Compound	Space group	System	Functional	Remark	Result
chalcopyrite BeGeN2	-	Ge on the N site	HSE06 hybrid DFT	-	ε(0/-1) − Ev 2.90 eV; Ec − ε(0/-1) 1.56 eV
Mg2OSe	Pmmn, no. 59	O monovacancy	DD-RSH-CAM	further charges may be stable	ε(+2/+1) − Ev 1.59 eV; Ec − ε(+2/+1) 2.69 eV; ε(+1/0) − Ev 2.15 eV; Ec − ε(+1/0) 2.12 eV
Cd3BeS4	I-42m, no. 121	Li incorporated on the Cd sublattice, at (0, 0, 0), Wyckoff 2a	HSE06 hybrid DFT	-	ε(+1/-1) − Ev 0.47 eV; Ec − ε(+1/-1) 2.24 eV
bixbyite In2O3	Ia-3	Mo on In's site next to Sn on In's site	PBE0	-	ε(+4/+3) − Ev 1.64 eV; ε(+3/+2) − Ev 2.41 eV
MgHgSn2P4	I-4, no. 82	H at an interstitial site	r²SCAN+rVV10 with HSE06 band edges	-	ε(+1/-1) − Ev 1.22 eV; Ec − ε(+1/-1) 0.12 eV
Ag10Si4O13	P-1	F on O's site, site 2i at 0.02 0.79 0.12	HSE06 hybrid DFT	-	ε(+1/0) − Ev 1.58 eV; Ec − ε(+1/0) 0.05 eV
Bi14Mo5O36	C2, no. 5	native O interstitial	HSE06 hybrid DFT	further charges may be stable	ε(0/-2) − Ev 1.22 eV; Ec − ε(0/-2) 2.41 eV
Bi4Ta2O11	P-1, no. 2	N incorporated on the O sublattice, Wyckoff site 2i, x = 0.09, y = 0.61, z = 0.12	r²SCAN with HSE06 band edges	further charges may be stable	ε(+3/-1) − Ev 1.18 eV; Ec − ε(+3/-1) 2.88 eV
monoclinic Sr2SiO4	-	Li incorporated on the Sr sublattice, 4e (0.31, 0.16, 0.08)	DD-RSH-CAM	further charges may be stable	ε(+1/0) − Ev 2.01 eV; Ec − ε(+1/0) 6.27 eV; ε(0/-1) − Ev 2.25 eV; Ec − ε(0/-1) 6.03 eV
Ca2Mg(PO4)2·2H2O	P-1	interstitial Mg	r²SCAN with HSE06 band edges	further charges may be stable	ε(+2/0) − Ev 4.07 eV; Ec − ε(+2/0) 3.41 eV
C	Fd-3m, no. 227	Zn at an interstitial site	r²SCAN with HSE06 band edges	-	ε(+2/+1) − Ev 1.66 eV; Ec − ε(+2/+1) 3.64 eV; ε(+1/0) − Ev 3.04 eV; Ec − ε(+1/0) 2.26 eV; ε(0/-1) − Ev 3.66 eV; Ec − ε(0/-1) 1.65 eV
Ca2AgBiS4	Fmm2, no. 42	H at an interstitial site	HSE06 hybrid DFT	-	ε(+1/0) − Ev 1.31 eV; Ec − ε(+1/0) 0.00 eV
ZnGeAsP	Cc	Eu on Zn's site	r²SCAN with HSE06 band edges	further charges may be stable	ε(+1/0) − Ev 0.35 eV; Ec − ε(+1/0) 1.26 eV
C8H4F3N	P21/c, no. 14	H monovacancy, 4e (0.1, 0.15, 0.89)	HSE06 hybrid DFT	-	ε(+1/0) − Ev 2.49 eV; Ec − ε(+1/0) 2.28 eV; ε(0/-1) − Ev 4.56 eV; Ec − ε(0/-1) 0.21 eV
Li3SbO4	P2/c	Li on Sb's site	r²SCAN with HSE06 band edges	-	ε(-2/-3) − Ev 3.02 eV; Ec − ε(-2/-3) 2.13 eV; ε(-3/-4) − Ev 3.51 eV; Ec − ε(-3/-4) 1.64 eV
Al2SbAs	I-42d, no. 122	C incorporated on the As sublattice	HSE06 hybrid DFT	-	ε(0/-1) − Ev 0.04 eV; Ec − ε(0/-1) 1.79 eV
Cu2CdSiSe2S2	C2, no. 5	P incorporated on the Si sublattice	r²SCAN with HSE06 band edges	-	ε(+1/0) − Ev 1.43 eV; Ec − ε(+1/0) 0.44 eV; ε(0/-1) − Ev 1.58 eV; Ec − ε(0/-1) 0.28 eV
Ag2VO2(AsO4)	P-1, no. 2	H at an interstitial site	HSE06 hybrid DFT	-	ε(+1/0) − Ev 1.99 eV; Ec − ε(+1/0) 0.91 eV
RbIn5S8	C2/m, no. 12	F incorporated on the S sublattice, Wyckoff site 4i, x = 0.33, y = 0, z = 0.02	HSE06 hybrid DFT	further charges may be stable	ε(+1/0) − Ev 2.33 eV; Ec − ε(+1/0) 0.00 eV
CaIn2F8	C2/m, no. 12	Ca on the In site	DD-RSH-CAM	-	ε(0/-1) − Ev 4.52 eV; Ec − ε(0/-1) 6.57 eV
AgMg2GaTe4	I-42m, no. 121	Te monovacancy	HSE06 hybrid DFT	-	ε(+2/0) − Ev 0.84 eV; Ec − ε(+2/0) 1.34 eV
bytízite (Cu3SbSe3)	-	F incorporated on the Se sublattice, Wyckoff position 8d at (0.16, 0.06, 0.84)	HSE06 hybrid DFT	-	ε(+1/-1) − Ev 0.81 eV; Ec − ε(+1/-1) 0.51 eV
Mg2Ti3O8	P63mc, no. 186	Nb incorporated on the Ti sublattice	r²SCAN with HSE06 band edges	further charges may be stable	ε(+1/0) − Ev 3.50 eV; Ec − ε(+1/0) 0.89 eV
orthorhombic La2TiO5	-	native O interstitial	r²SCAN with HSE06 band edges	further charges may be stable	ε(0/-2) − Ev 1.94 eV; Ec − ε(0/-2) 3.18 eV
NaCa2Si3O8(OH)	P-1	H vacancy	HSE06 hybrid DFT	-	ε(+1/0) − Ev 0.77 eV; Ec − ε(+1/0) 5.99 eV; ε(0/-1) − Ev 1.67 eV; Ec − ε(0/-1) 5.09 eV
SrZnPF	P4/nmm, no. 129	H at an interstitial site	r²SCAN with HSE06 band edges	-	ε(+1/-1) − Ev 1.47 eV; Ec − ε(+1/-1) 0.24 eV
hexagonal La2O3	P-3m1, no. 164	complex of H at an interstitial site and a native O interstitial	PBE0	the host may rearrange around H_i–O_i(-3); H_i–O_i(-3) may not be converged	ε(-1/-3) − Ev 4.06 eV
ZnPtF6	R-3, no. 148	In incorporated on the Zn sublattice	r²SCAN with HSE06 band edges	further charges may be stable	ε(+1/0) − Ev 2.51 eV; Ec − ε(+1/0) 1.85 eV
SrCuSeF	P4/nmm	Se vacancy	HSE06 hybrid DFT	-	ε(+2/0) − Ev 0.45 eV; Ec − ε(+2/0) 2.04 eV; ε(0/-1) − Ev 2.44 eV; Ec − ε(0/-1) 0.05 eV
Ge3Si13	P1, no. 1	N incorporated on the Ge sublattice, at (0, 0, 0), Wyckoff 1a	DD-RSH-CAM	-	ε(+1/0) − Ev 0.10 eV; Ec − ε(+1/0) 0.94 eV; ε(0/-1) − Ev 0.81 eV; Ec − ε(0/-1) 0.23 eV
MgCN2	R-3m, no. 166	native Mg interstitial	r²SCAN with HSE06 band edges	-	ε(+2/+1) − Ev 2.15 eV; Ec − ε(+2/+1) 2.94 eV
TiGeO4	Cmmm, no. 65	H at an interstitial site	HSE06 hybrid DFT	further charges may be stable	ε(+1/0) − Ev 2.90 eV; Ec − ε(+1/0) 0.00 eV